First-principles data

| compound | space group | functional | result | experiment |
|---|---|---|---|---|
| manganese(II) metasilicate | Pbcn | r2SCAN+U and HSE06 | electronic contribution to the dielectric constant 2.99; phonon contribution to the static permittivity 5.79; n 1.73; optical anisotropy Δn 0.006; optical reflectivity at photon energies below Eg 0.071; high-frequency polarizability α∞ 5.55 Å³ per formula unit | MnSiO3 (rhodonite, P-1): refractive index 1.73 (at 589 nm, anisotropic crystal), size of the birefringence 0.013 (single crystal, at 589 nm) |
| CrVF6 | R-3 | r2SCAN+U and HSE06 | electronic contribution to the dielectric constant 2.57; phonon contribution to the static permittivity 3.12; n 1.60; optical anisotropy Δn 0.023; optical reflectivity at photon energies below Eg 0.054; high-frequency polarizability α∞ 7.88 Å³ per formula unit | - |
| Sr2LaSbO6 | R-3 | DFT (r2SCAN) | electronic contribution to the dielectric constant 3.76; phonon contribution to the static permittivity 15.8; n 1.94; optical anisotropy Δn 0.041; optical reflectivity at photon energies below Eg 0.102; high-frequency polarizability α∞ 17.4 Å³ per formula unit | - |
| RuSbO4 | I4_1md | hybrid DFT (HSE06) | electronic contribution to the dielectric constant 5.93; n 2.44; optical anisotropy Δn 0.165; optical reflectivity at photon energies below Eg 0.175; high-frequency polarizability α∞ 10.0 Å³ per formula unit | - |
| ZnMnSnF6 | P-31c | hybrid DFT (HSE06) | electronic contribution to the dielectric constant 2.68; n 1.64; optical anisotropy Δn 0.004; optical reflectivity at photon energies below Eg 0.058; high-frequency polarizability α∞ 11.2 Å³ per formula unit | - |
| palladium(II) selenite | P2_1/m | hybrid DFT (HSE06) | electronic contribution to the dielectric constant 4.03; n 2.01; optical anisotropy Δn 0.252; optical reflectivity at photon energies below Eg 0.112; high-frequency polarizability α∞ 9.00 Å³ per formula unit | - |
| BaGd2O4 | Fd-3m | hybrid DFT (HSE06) | electronic contribution to the dielectric constant 3.55; n 1.89; optical anisotropy Δn 0.000; optical reflectivity at photon energies below Eg 0.094; high-frequency polarizability α∞ 14.1 Å³ per formula unit | - |
| V4Mo2O13 | P1 | r2SCAN+U and HSE06 | electronic contribution to the dielectric constant 5.18; phonon contribution to the static permittivity 6.71; n 2.28; optical anisotropy Δn 0.288; optical reflectivity at photon energies below Eg 0.152; high-frequency polarizability α∞ 32.7 Å³ per formula unit | - |